DFT results

With r2SCAN, we obtain for Pt$_4$Ni$_5$ (C2/m) a lattice constant a of 8.353 Å, a lattice parameter b of 3.690 Å, a c-axis length of 7.972 Å, a volumetric mass density of 15.35 g/cm^3, a mean distance to the closest neighbouring atom of 2.575 Å and a β (conventional cell) of 109.0 °. With HSE06, we obtain for $\mathrm{Sn_{Al}}$ in GaAlNAs (Pmn2$_1$) (site fraction 1/8) an average DOS within approximately ±0.4 eV of the Fermi level of 0.106 states/eV per atom. Calculations on Ba2Sr2Zn3F14 (P3) with r2SCAN yield a volumetric mass density of 5.013 g/cm^3, a mean distance to the closest neighbouring atom of 2.160 Å, a lattice constant a of 6.920 Å, a c-axis length of 7.286 Å, a mean bond length at the Sr site for 9-fold coordination of 2.593 Å and a mean bond length at the Ba site for 9-fold coordination of 2.704 Å. Calculations on a neutral Pt vacancy (site 2 of 2) in Pt6PdNi8 (C2/m) (30-atom cell) with r2SCAN yield an average outward displacement of the defect's nearest neighbors of -0.054 Å and a max. displacement of host atoms of 0.156 Å. Calculations on $\mathrm{Au_{i}}^{0}$ in Cs$_2$AuMnBr$_6$ (I4/mmm) (30 atoms per supercell) with r2SCAN yield a max. displacement of host atoms of 0.471 Å. Calculations on $\mathrm{V_{O}}^{0}$ (site 3 of 3) in La$_2$NiPtO$_6$ (P2$_1$/c) (40 atoms per supercell) with PBEsol+DMFT yield a max. long-lived d moment (PM state) of 1.827 Bohr magnetons and a largest instantaneous d-shell moment m$_{inst}$ of 1.885 Bohr magnetons. With TM, we obtain for a (110)-oriented surface of thallium chloride (TlCl) (Fm$\bar{3}$m) (11.2 Å thick layer) an electron affinity (EA) of 3.24 eV. Calculations on CeHg$_3$ (P6$_3$/mmc) with HSE06 yield a net magnetic moment μ of 0.28 Bohr magnetons per atom. With PBEsol, we obtain for $\mathrm{V_{As}}^{0}$ (site 2 of 3) in Ca$_2$Pd$_3$AuAs$_4$ (P$\bar{4}$m2) (pure-element reservoirs, 40-atom supercell) (remark: doubtful: it relaxed to a cell whose proportions differ from the given one's by over 8%) a formation energy of 1.21 eV. Calculations on a (100)-oriented film of CuBiO$_3$ (thickness t ≈ 10 Å (ordered-cell indices), As substitution at the outermost Bi sites) with HSE12 (remark: doubtful: this k-mesh is coarse for a metal) yield an ionization energy of 6.84 eV. With PET-OMat-S (machine-learned potential), we obtain for $\mathrm{V_{Al}}^{0}$ in Ni$_3$Cu$_2$Al (P$\bar{3}$) (pure-element reservoirs, 36-atom supercell) a formation energy of 3.39 eV. Calculations on a neutral vanadium-on-Ti antisite (site 3 of 3) in HfTi$_3$VN$_5$ (Cm) (30 atoms per supercell) with PBEsol yield an average DOS within approximately ±0.4 eV of the Fermi level of 0.433 states/eV per atom. Calculations on a (010)-oriented surface of blossite (copper pyrovanadate) (10.2 Å thick layer) with WC (remark: not the ground state) yield a net magnetic moment μ of 0.00 Bohr magnetons per atom. With r2SCAN, we obtain for Li$_3$AgCd$_2$Ge$_2$Se$_6$Te$_2$ (P1) a cell volume per atom of 26.5 Å³/atom. With optB88-vdW, we obtain for $\mathrm{Ga_{Li}}$ in trigonal lithium niobate (site fraction 1/8) (remark: doubtful: the moment doesn't fit the electron count, so bands are partly filled on this k-mesh) a net magnetic moment of the simulation cell (spin only) of 0.524 Bohr magnetons and a highest spin magnetic moment among all atomic sites of 0.093 Bohr magnetons. With r2SCAN, we obtain for Nb substituting for Ti in tetragonal SrTiO3 (I4/mcm) (1 in 8) (remark: doubtful) a net magnetic moment of the simulation cell (spin only) of 0.477 Bohr magnetons and a highest spin magnetic moment among all atomic sites of 0.073 Bohr magnetons. With PBEsol, we obtain for Mg$_2$Sc$_2$Cu (I4/mmm) a cell volume per atom of 20.2 Å³/atom. With r2SCAN, we obtain for AgCuAlGaSe$_4$ (Pm) a directionally averaged hole effective mass (harmonic mean) of 0.274 m_e, a modulus of rigidity (Hill average) of 21.82 GPa, an E$_{Hill}$ of 58.79 GPa, an AgCuAl$_2$Se$_4$–AgCuGa$_2$Se$_4$ mixing energy (Amm2 endmembers as reference) of 0.667 meV per atom, a Hill-averaged Poisson ratio of 0.347 and a polycrystalline longitudinal elastic wave velocity v$_l$ of 4.224 km/s. Calculations on baddeleyite-type TaNO(100) (4.9 Å thick layer) with HSE06 yield an electron affinity (EA) of 5.23 eV. Calculations on $\mathrm{V_{Ag}}^{0}$ in AgRhF$_4$ (C2/c) (24 atoms per supercell) with WC yield a net magnetic moment of the simulation cell (spin only) of 0.990 Bohr magnetons and a highest spin magnetic moment among all atomic sites of 0.216 Bohr magnetons. With PBEsol, we obtain for $\mathrm{Cu_{Ge}}$ in Fe$_{13}$Ge$_3$ (Pm$\bar{3}$m) (site fraction 1/6) an average DOS within approximately ±0.4 eV of the Fermi level of 0.980 states/eV per atom, a spin polarization near E$_F$ of -7.67 %, a net magnetic moment of the simulation cell (spin only) of 51.93 Bohr magnetons and a highest spin magnetic moment among all atomic sites of 2.436 Bohr magnetons. Calculations on $\mathrm{Al_{Co}}^{0}$ in Rh$_2$CoAl$_4$ (P4/mmm) (28 atoms per supercell) with AM05+SOC yield an average DOS within approximately ±0.4 eV of the Fermi level of 0.414 states/eV per atom, a net magnetic moment of the simulation cell (spin only) of 0.987 Bohr magnetons, a highest spin magnetic moment among all atomic sites of 0.440 Bohr magnetons and a maximum on-site orbital magnetic moment (absolute value) of 0.017 Bohr magnetons. Calculations on TiVO$_4$ (C2/m) with PBEsol+SOC yield a net magnetic moment μ of 0.17 Bohr magnetons per atom. With PET-OMat-S (machine-learned potential), we obtain for Mn$_3$B$_2$(101) (P4/mbm) (3.8 Å thick layer) an E$_{surf}$ of 3.17 J m-2.